DFT results

## CN5V5Zr (space group P3m1, No. 156), -1% isotropic strain within the (0001) plane
r2SCAN results
perpendicular strain ε_⊥ along the (0001) normal: 0.423 %

## AlC2InTi4 (space group P-6m2, No. 187), -3% isotropic strain within the (0001) plane
PBEsol results
perpendicular strain ε_⊥ along the (0001) normal: 1.434 %

## alpha-N4Si3, -1.5% isotropic strain within the (0001) plane
PBE results
perpendicular strain ε_⊥ along the (0001) normal: 0.867 %

## Co2Ga5Ru3 (space group R-3m, No. 166), +3% isotropic strain within the (0001) plane
PBE results
perpendicular strain ε_⊥ along the (0001) normal: -2.038 %

## InO3Sc (space group R32, No. 155), +2% isotropic strain within the (0001) plane
PBEsol results
perpendicular strain ε_⊥ along the (0001) normal: -2.022 %

## TiCoSi (space group P-62m), -4.5% biaxial strain in the (0001) plane
PBEsol results
perpendicular strain ε_⊥ along the (0001) normal: 4.240 %

## As2Mg4O9 (space group P-3c1, No. 165), -2.4% isotropic strain within the (0001) plane
PBE results
perpendicular strain ε_⊥ along the (0001) normal: 1.112 %

## MgO3Zn2 (space group P3m1, No. 156), -1.2% isotropic strain within the (0001) plane
PBEsol results
perpendicular strain ε_⊥ along the (0001) normal: 1.253 %

## MoSSe (space group P-3m1, No. 164), -3% isotropic strain within the (0001) plane
PBE+D3(BJ) results
perpendicular strain ε_⊥ along the (0001) normal: 1.176 %

## C2CrMo (space group R-3m, No. 166), -2% isotropic strain within the (0001) plane
PBE results
perpendicular strain ε_⊥ along the (0001) normal: 2.076 %

## MnCoSn2O6 (space group R3), +3% biaxial strain in the (0001) plane
PBE results
remark: not the ground state
perpendicular strain ε_⊥ along the (0001) normal: -2.894 %

## C (space group R-3m, No. 166), -1% isotropic strain within the (0001) plane
rev-vdW-DF2 results
perpendicular strain ε_⊥ along the (0001) normal: -0.251 %

## N2TiZr (space group R-3m, No. 166), -1% isotropic strain within the (0001) plane
PBEsol results
perpendicular strain ε_⊥ along the (0001) normal: 0.842 %

## S2Se2SnTi (space group P3m1, No. 156), -2% isotropic strain within the (0001) plane
PBE+D3(BJ) results
perpendicular strain ε_⊥ along the (0001) normal: 1.258 %

## Co3RuSi4 (space group R3, No. 146), -1% isotropic strain within the (0001) plane
PBE results
perpendicular strain ε_⊥ along the (0001) normal: 0.801 %

## Bi2MgO6Ti (space group R-3, No. 148), +1% isotropic strain within the (0001) plane
PBEsol results
perpendicular strain ε_⊥ along the (0001) normal: -0.473 %